Computed values

Q: What does HSE06 give for PdC10N2H8I2Cl2 (#2)?
A: The theoretical least direct gap is 3.64 eV, the theoretical band gap with spin-orbit coupling is 3.62 eV and the theoretical least direct gap with spin-orbit coupling is 3.62 eV.

Q: What does r²SCAN give for Fe4ZnN (#15)?
A: The states at the Fermi level is 0.55 per eV per atom.

Q: What does r²SCAN give for Ge2Ta2O7 (Cmc21)?
A: The electron mass (along a) is 0.47 m_e, the electron mass (along b) is 1.7 m_e and the electron mass (along c) is 2.5 m_e.

Task: estimate the r²SCAN result for LaCoRhGe2 (#119).
Answer: volume 18.2 Å³/atom

Q: What does r²SCAN give for La3MgPt2AuIn2 (#38)?
A: The width of hyperbolic range is 0.00 eV and the mean interband ε2 from 800 to 2500 nm is 33.

Task: estimate the r²SCAN result for SrZnGe2O6 (C2/c).
Answer: mean electron mass 0.39 m_e

Task: estimate the r²SCAN result for Y2NiCu (Amm2).
Answer: resistivity times mean free path along worst axis 25.2 ×10⁻¹⁶ Ω m²

Q: What does r²SCAN give for Mg3Rh2Cu3 (#47)?
A: The mean Bader basin volume (Mg) is 5.3 Å³, the mean Bader basin volume (Rh) is 23.9 Å³ and the mean Bader basin volume (Cu) is 16.1 Å³.

Q: What does HSE06 give for Tl3VSe2S2 (#42)?
A: The theoretical band gap is 2.05 eV.

Task: estimate the r2SCAN+rVV10 result for Na2HgIn2Br6 (C2/m).
Answer: hole mass (at 4° from [101]) 0.90 m_e, hole mass (at 13° from [10−1]) 9.9 m_e and hole mass (along b) 21 m_e

Task: estimate the r²SCAN result for MgPt9Al2 (#123).
Answer: reflectance (450 nm) 66 %, reflectance (550 nm) 62 %, reflectance (633 nm) 57 % and reflectance (650 nm) 56 %

Q: What does r2SCAN+rVV10 give for C24H24Cu2N6O12 (#2)?
A: The field gradient Vzz (Cu) is -10.7 ×10²¹ V/m², the field gradient's asymmetry (Cu) is 0.13, the quadrupole coupling size (Cu) is 57.1 MHz and the highest NQR line (Cu) is 28.6 MHz.

Task: estimate the r2SCAN+U result for CsRb2NpBr6 (P21/c).
Answer: nearest neighbours (Np–Br) 2.90 Å, nearest neighbours (Rb–Br) 3.44 Å and nearest neighbours (Cs–Br) 3.49 Å

Q: What does r²SCAN give for U3Ni4P4 (Immm)?
A: The resistivity times mean free path along worst axis is 32.4 ×10⁻¹⁶ Ω m².

Q: What does r²SCAN give for La2Ni16Cu (#160)?
A: The mean Bader basin volume (La) is 18.9 Å³, the mean Bader basin volume (Ni) is 12.1 Å³ and the mean Bader basin volume (Cu) is 11.4 Å³.

Task: estimate the r²SCAN result for La4Fe2Sn5 (#2).
Answer: mean Bader charge (La) 1.36 e, mean Bader charge (Fe) -0.18 e and mean Bader charge (Sn) -1.01 e

Measurements on In2Se (phase not stated) find a density of 6.17 g/cm³.
Task: estimate the r2SCAN+rVV10 result for In2Se (indium(I) selenide) (#164).
Answer: shear modulus 18.2 GPa, Young's modulus 46.6 GPa, Poisson ratio 0.28, density 6.41 g/cm³, hydrostatic bulk modulus 35.1 GPa and universal anisotropy index 3.5

Q: What does r²SCAN give for La3Mg4Pt4 (#71)?
A: The mean Bader basin volume (La) is 22.4 Å³, the mean Bader basin volume (Mg) is 7.1 Å³ and the mean Bader basin volume (Pt) is 38.0 Å³.

Task: estimate the HSE06 result for SrLaRu2O6 (Pmn21).
Answer: theoretical band gap 0.72 eV

Task: estimate the r²SCAN result for LaNi2Cu (#166).
Answer: mean Bader basin volume (La) 22.8 Å³, mean Bader basin volume (Ni) 15.6 Å³ and mean Bader basin volume (Cu) 16.0 Å³

Task: estimate the r2SCAN+U result for elpasolite Rb2NaFeF6.
Answer: field gradient Vzz (Rb) 0.00 ×10²¹ V/m², field gradient Vzz (Na) 0.00 ×10²¹ V/m², field gradient Vzz (Fe) 0.00 ×10²¹ V/m², field gradient Vzz (F) 6.24 ×10²¹ V/m² and field gradient's asymmetry (F) 0.00

Task: estimate the r²SCAN result for Fr2PdC2 (#164).
Answer: hole mass (in the ab plane) 16 m_e and hole mass (along c) 0.27 m_e

Q: What does r2SCAN+U give for RbCr4O8 (I4/m)?
A: The sunlight absorbed by an opaque piece is 76 %, the daylight through a 10 nm film is 87 %, the width of hyperbolic range is 0.00 eV and the mean interband ε2 from 800 to 2500 nm is 9.4.

Task: estimate the GW (G0W0 from r2SCAN) result for Ga2GeTe (I-42d).
Answer: theoretical least direct gap 1.18 eV, quasiparticle weight at valence top 0.76, quasiparticle weight at conduction bottom 0.77, theoretical band gap with spin-orbit coupling 1.01 eV and theoretical least direct gap with spin-orbit coupling 1.01 eV